Calculated properties

With PBEsol on rescaled r2SCAN geometries, we obtain for a free-standing 1.8 nm thick (10-10) film of Ni₂Al₃ (#164) (thickness 16 atomic layers, two Al-terminated surfaces, T = 300 K, I ∥ [0001]) (remark: not checked against measurements) a ballistic conductance per width (Fermi level shifted by -0.2 eV) of 9.42 G₀/nm, a ballistic conductance per width (Fermi level shifted by -0.1 eV) of 8.34 G₀/nm, a ballistic conductance per width (Fermi level shifted by +0.1 eV) of 8.31 G₀/nm and a ballistic conductance per width (Fermi level shifted by +0.2 eV) of 8.90 G₀/nm.

With DFT-PBEsol, we obtain for the band of the antisymmetric C-H stretch of CH3 bonded to O (6 modes per cell) at the reacting site after the step Hf-O-H* + Ti(OMe)4 → Hf-O-Ti(OMe)3* + MeOH (earlier: HfCl4 binds at O-H and loses Cl as HCl, then H2O replaces the grafted group's Cl with OH, releasing HCl (three times)) on α-cristobalite SiO2(101) with 4.9 single silanols per nm² (1.6 nm² cell) (remark: not checked against measurements; the product may have lower forms) an infrared intensity (per cell, field normal to the surface) of 18 km/mol.

With DFT-r2SCAN, we obtain for Ru₂Al₃ (#139) (Os₂Al₃-type, (110)[11̄0] shear, other stress components relaxed) a strain energy (at 18.6% shear strain) of 149.1 meV/atom, a strain energy (at 19.2% shear strain) of 158.5 meV/atom, a strain energy (at 20.1% shear strain) of 170.0 meV/atom and a strain energy (at 21% shear strain) of 181.1 meV/atom.

Calculations on the reaction iPr-amd* → CH3CH(CH3)NC(CH2)NCH(CH3)CH3* + H* on Co/Si-terminated CoSi2(110) (iPr-amd: N,N'-diisopropylacetamidinate) with harmonic transition-state theory on optB88-vdW//rev-vdW-DF2 (remark: the same calculation in rev-vdW-DF2 missed its lab check on barriers) yield a log10 of the forward rate constant in s⁻¹ (200 °C) of 2.0, a log10 of the forward rate constant in s⁻¹ (300 °C) of 3.8, a log10 of the forward rate constant in s⁻¹ (400 °C) of 5.1 and a log10 of the backward rate constant in s⁻¹ (300 °C, per site at unit coverages) of 7.3.

Calculations on an N atom (in C11H24HfN3, which has no bond to the surface; bonded to H, 2 C and Hf; donating 2 H bonds to O) of reacted HfCp(NMe2)3 (turned into C11H24HfN3 (with H from the slab, with no bond to the surface)) on TiN(111), with a full layer of O in the places of the next N, and H on one O in three (coverage 0.62 per nm²) with r2SCAN ΔSCF on r2SCAN+rVV10 geometries (remark: its lab check passed, but had no case like this; an idealized termination; other products may be lower; the hole is probably overscreened in this small cell; a charge-transfer final state, so the main line may lie higher) yield a core-level N 1s binding energy (from the Fermi level, calibrated to one measured line) of 401.54 eV, a core-level N 1s binding-energy shift (relative to the substrate's own line) of 4.32 eV and a final-state (screening) part of the N 1s shift (relative to the substrate's own line) of 2.06 eV.

Calculations on the gas-phase dissociative ionization e⁻ + TeH(OtBu) → TeH⁺ + OtBu + 2 e⁻ with PBE0-D3(BJ)//ωB97X-D3(BJ) (remark: not checked against measurements) yield a thermochemical threshold energy at 0 K of 11.04 eV.

With DD-PBE0 on HSE06 geometries, we obtain for zirconium-site lanthanum next to an oxygen-site vacancy in monoclinic zirconium dioxide (#14) (charge -2, spin 1/2, on the O site with 3 Zr at a mean 2.09 Å, about C1 symmetry, nucleus: Zr with 7 O at 2.06 to 2.26 Å, 3.55 Å from the atom with the most spin) (remark: hardly checked against measurements for such a metal; the orbital term is left out, and may be large; the isotropic part lacks core polarization) an axial ⁹¹Zr hyperfine coupling b (A∥ = a + 2b) of -0.72 MHz.

Calculations on aluminum-site vanadium in sapphire (aluminum oxide) (charge -1, spin 3/2, about C3 symmetry, nucleus: V with 6 O at 2.03 to 2.08 Å, part of the defect and with the most spin) with DFT-HSE06 yield a net spin on the atom (in its Voronoi cell) of 2.650 electrons, a net s spin on the atom (in its PAW sphere) of 0.014 electrons, a net p spin on the atom (in its PAW sphere) of 0.020 electrons and a net d spin on the atom (in its PAW sphere) of 2.607 electrons.

With r2SCAN+rVV10//rev-vdW-DF2, we obtain for the reaction Ru(PhEt)(chd)* → Ru(cyclo[CH2CHCHCHCHCH])(PhEt)* + H* on Ru(0001) precovered with 7.5 CO per nm² (1.59 nm² cell, PhEt: ethylbenzene, chd: 1,3-cyclohexadiene) (remark: the same calculation in rev-vdW-DF2 missed its lab check on clean surfaces' barriers) an activation barrier from the adsorbed reactant of 0.79 eV and an energy of the transition state less that on the clean surface, both relative to the gas of -0.51 eV.

Calculations on an O atom (bonded to 1 In, 1 Ga and 2 Zn; 2.55 Å from the defect) at an O vacancy (charge +2; the missing O was bonded to 2 Ga and 2 Zn; nearest metals Ga at 2.1 Å, Zn at 2.2 Å, Zn at 2.3 Å, Ga at 2.4 Å and In at 3.4 Å) in amorphous InGaZnO4 (cooled at 3 K/ps) with HSE06 on r2SCAN geometries (remark: such values missed their lab check; a learned potential made the glass) yield a quadrupole coupling C_Q of ¹⁷O of -3.85 MHz.

Calculations on a lone Zn adatom at a square-microfaceted A step on Os(0001) with DFT-PBEsol (remark: the same calculation in r2SCAN+rVV10 missed its lab check on barriers) yield a hopping barrier on the upper terrace of 0.099 eV, a hopping barrier along the step's foot of 0.590 eV, a barrier for descending the step by a hop, from its upper edge of 0.051 eV and a Ehrlich-Schwoebel barrier by a hop (descent saddle less terrace saddle) of -0.031 eV.

With PBEsol on HSE06 geometries, we obtain for gallium-site silicon next to hydrogen at an interstitial site in zinc-blende gallium(III) arsenide (charge +1, spin 1/2, about C3v symmetry, nucleus: H with 1 Si at 1.54 Å and 1 As at 1.86 Å, part of the defect, 1.86 Å from the atom with the most spin) (remark: this charge is never the stable one) an isotropic ¹H hyperfine coupling a of -4.79 MHz, an axial ¹H hyperfine coupling b (A∥ = a + 2b) of 18.0 MHz and a net spin on the atom (in its Voronoi cell) of 0.129 electrons.

Calculations on the reactant complex of the gas-phase abstraction Al(C2H5)3 + O → Al(C2H4)(C2H5)2 + OH (triplet) with ωB97M-V//ωB97X-D3(BJ) (remark: not checked against measurements) yield an enthalpy at 298 K relative to the separated reactants of -196.4 kJ/mol.

Calculations on the reaction Rh(CH2CHCHCH2)(Cp)* → Rh(CH2CHCHCH2)* + (Cp)* on Rh(111) precovered with 1.9 (Cp) per nm² (lateral cell area: 1.57 nm²) with harmonic transition-state theory on rev-vdW-DF2 (remark: this method missed its lab check on clean surfaces' barriers; an adsorbate's ring lies on the surface, and has nearly left its metal; an adsorbed state may be short-lived; no saddle, as the path falls straight to the products; may be too fast, as any rise to the separated fragments isn't counted) yield a log10 of the forward rate constant in s⁻¹ (200 °C) of 13.0, a log10 of the forward rate constant in s⁻¹ (300 °C) of 13.0 and a log10 of the forward rate constant in s⁻¹ (400 °C) of 12.9.

With DFT-PBEsol, we obtain for a 2-atom W cluster on bare RuAl(110) (lowest form found, unreacted with the surface) (remark: the same calculation in r2SCAN+rVV10 missed its lab check) a binding energy per atom against isolated adatoms (positive if bound) of 0.11 eV, an energy to detach one atom as an isolated adatom of 0.22 eV, an energy per atom relative to the bulk metal of 1.84 eV and a binding energy per atom against free atoms (positive if bound) of 7.30 eV.

With HSE06 on r2SCAN geometries, we obtain for an O atom (bonded to 2 In and 2 Ga at 2.00 to 2.16 Å) in amorphous InGaO_x (In/Ga = 3/1) (pristine, quenched model 6) (remark: such values missed their lab check; a learned potential made the glass) a quadrupole coupling C_Q of ¹⁷O of -1.75 MHz.

Calculations on a (501)-oriented surface of Co (cobalt) (#225) (vicinal to (100), no surface reconstruction) with RPBE on rescaled PBEsol geometries (remark: not checked against measurements) yield a work function of 4.21 eV. In the lab, Co (fcc, Fm-3m) shows a work function of 5 eV.

Calculations on an intermediate in the gas-phase reaction ZrF₄ + SiHCl₃ → Zr(SiCl₃)F₃ + HF (multiplicity = 1, with the newly formed H-F bond, the pre-existing Zr-F bond and no other reacting bond) with PW6B95-D3(BJ)//ωB97X-D3(BJ) (remark: not checked against measurements) yield an enthalpy at 298 K relative to the separated reactants of 162.4 kJ/mol.

With DFT-PBEsol, we obtain for the band of the Hf-O stretch of O bonded to Hf and Mo (the lower in wavenumber of 2 such; one mode per cell) at the reacting site after the step O-H* + MoO2Cl2 → O-MoO2Cl* + HCl on a-HfO₂ with 6.7 surface OH sites per nm² (A_cell = 1.2 nm²) (remark: such values missed their lab check in r2SCAN+rVV10; one small patch, and a learned potential made the glass; the product may have lower forms) a harmonic wavenumber of 499 cm-1.

Calculations on a C atom (bonded to 3 H and C) of intact adsorbed EtOH on bare Pd(111) (coverage 0.95 per nm²) with RPBE ΔSCF on r2SCAN+rVV10 geometries (remark: not checked against measurements) yield a core-level C 1s binding-energy shift (relative to C bonded to 3 H and C in gaseous EtOH, after adding the adsorbate-free surface's work function) of -1.34 eV.

Calculations on an adlayer of cod on Al/Cu-terminated η2-CuAl(001) (axes b < c < a) (1.48 nm² cell, cod: 1,5-cyclooctadiene) with optB88-vdW//rev-vdW-DF2 (remark: not checked against measurements; a forced packing, past saturation) yield a mean adsorption energy per adsorbate (negative if bound) (3.4 per nm²) of -1.06 eV and a mean adsorption energy per adsorbate (negative if bound) (4.1 per nm²) of -0.32 eV.

Calculations on hafnium-site magnesium next to hafnium-site tantalum in ordered Hf₀.₅Zr₀.₅O₂ (#7) (polar orthorhombic phase, Hf and Zr in alternate (001) planes, charge -2, spin 1/2, about C1 symmetry, nucleus: Hf with 7 O at 2.04 to 2.27 Å, 3.8 Å from the atom with the most spin) with r2SCAN on HSE06 geometries yield a net spin on the atom (in its Voronoi cell) of 0.006 electrons.

Calculations on aluminum-site lithium next to nitrogen-site oxygen in w-aluminum nitride (charge +1, spin 1, about Cs symmetry, nucleus: N with 3 Al at 1.89 to 1.92 Å and 1 Li at 2.17 Å, with the most spin, mean of 2 alike) with DFT-HSE06 yield an isotropic ¹⁴N hyperfine coupling a of 9.69 MHz, an axial ¹⁴N hyperfine coupling b (A∥ = a + 2b) of 17.2 MHz, a quadrupole coupling eQVzz/h of ¹⁴N of 5.61 MHz, a field-gradient asymmetry η of 0.01, a net spin on the atom (in its Voronoi cell) of 0.740 electrons and a net s spin on the atom (in its PAW sphere) of 0.016 electrons.

With RPBE + harmonic transition-state theory on rescaled r2SCAN geometries and vibrations, we obtain for fluorine hopping between interstitial positions in HfC (hafnium monocarbide) (#225) (lowest-energy state has F occupying a C site with that C displaced, partial pressures of HF and H₂ both 1 bar, assuming dilute solution and no compound) (remark: not checked against measurements; reaching this path from the most stable site may cost more) a log10 of the permeability in atoms/(m s) (100 °C) of -63.6, a log10 of the permeability in atoms/(m s) (400 °C) of -27.3 and a log10 of the permeability in atoms/(m s) (800 °C) of -10.4.

With a collision-limit estimate on ωB97M(2)//PBE0-D3(BJ), we obtain for the gas-phase reaction Mn(OAc)2 → Mn(OAc) + OAc (remark: not checked against measurements) a log10 of an upper bound on the high-pressure rate constant in s⁻¹ (200 °C) of -32.7, a log10 of an upper bound on the high-pressure rate constant in s⁻¹ (300 °C) of -23.7 and a log10 of an upper bound on the high-pressure rate constant in s⁻¹ (400 °C) of -17.3.

Calculations on aluminum at an interstitial site in argutite (germania) (defect charge of +3) with DFT-r2SCAN yield a distance from Al to O (the 2 nearest O) of 1.75 Å, a stretching force constant between Al and O (the 2 nearest O) of 16.8 eV/Å², a distance from Al to O (the 3rd to 6th nearest O) of 1.93 Å and a stretching force constant between Al and O (the 3rd to 6th nearest O) of 2.7 eV/Å².

Calculations on cleavage of the Si-O bond of Si(CH₃)₂-O by H₃PO₄ in aqueous solution, ring Si(CH₃)₂O(SiH₂O)₂ (cluster model of a low-k organosilicate) (explicit solvation by 3 extra waters, 1 molar etchant, direct channel, not via an adduct) with ωB97M-V/SMD//B3LYP-D4 (remark: this method missed its lab check; the change with temperature is unreliable) yield a Gibbs energy barrier at 80 °C (largest rise from the reactants or any minimum reached first) of 110.1 kJ/mol, a log10 of the Eyring rate per bond in s⁻¹ (80 °C, 1 mol/L of etchant) of -3.4, a Gibbs energy barrier at 160 °C (largest rise from the reactants or any minimum reached first) of 126.8 kJ/mol and a log10 of the Eyring rate per bond in s⁻¹ (160 °C, 1 mol/L of etchant) of -2.3.

Calculations on carbon-site beryllium in 4H-silicon carbide (#186) (4H polytype, charge +1, spin 3/2, on the quasi-cubic site of C, about C3v symmetry, nucleus: C with 4 Si at 1.87 to 1.89 Å, 3.17 Å from the atom with the most spin, mean of 3 alike) with PBEsol on HSE06 geometries (remark: this charge is never the stable one) yield an isotropic ¹³C hyperfine coupling a of 4.12 MHz, an axial ¹³C hyperfine coupling b (A∥ = a + 2b) of 1.87 MHz and a net spin on the atom (in its Voronoi cell) of 0.057 electrons.

With B3LYP-D4/C-PCM with no outer waters, we obtain for [Hf(C₄H₂O₄)(OH)₂(H₂O)₅] in water (dodecahedral, singlet, ligand bound by 1 carboxyl O; ligand, in any protonation state: maleate) a highest harmonic wavenumber of 3831 cm-1.

Calculations on diffusion of the Si self-interstitial along the coincidence interface of tetragonal MoSi2(110) with Ti-terminated TiN(111) (4:9 surface unit cells, twist angle 0.1°, in-plane strain in TiN of 0.9% and 0.6%) with RPBE (remark: the same calculation in r2SCAN missed its lab check; an idealized interface; may depend on the cell's width) yield a migration barrier in the easiest direction minus the bulk's, plus the segregation energy of -0.97 eV.

With PBEsol on HSE06 geometries, we obtain for zinc-site silver next to zinc-site sodium in B4 zinc(II) oxide (charge -1, spin 1/2, about Cs symmetry, nucleus: O with 2 Zn at 1.92 Å, 1 Ag at 2.02 Å and 1 Na at 2.25 Å, 2.02 Å from the atom with the most spin) (remark: sensitive to the k-mesh) an isotropic ¹⁷O hyperfine coupling a of -15.9 MHz, an axial ¹⁷O hyperfine coupling b (A∥ = a + 2b) of -34.0 MHz, a quadrupole coupling eQVzz/h of ¹⁷O of -4.08 MHz and a net spin on the atom (in its Voronoi cell) of 0.220 electrons.

With LAK on r2SCAN geometries, we obtain for an O atom (neighbours Ga at 1.93 Å (which has 5 O), Ga at 1.94 Å (4 O), Ga at 1.97 Å (3 O), Zn at 2.25 Å (6 O); 2.79 Å from the defect) at an O vacancy holding one H (charge -1; as H on metal; the missing O was bonded to 3 Ga; nearest metals Ga at 1.6 Å, Ga at 1.7 Å, Ga at 2.1 Å, Ga at 3.2 Å and Ga at 3.6 Å) in amorphous GaZnO_x (Ga/Zn = 5/1) (remark: such values missed their lab check; a learned potential made the glass; metals trap two of the electrons) a quadrupole coupling C_Q of ¹⁷O of 2.02 MHz and a field-gradient asymmetry η of 0.67.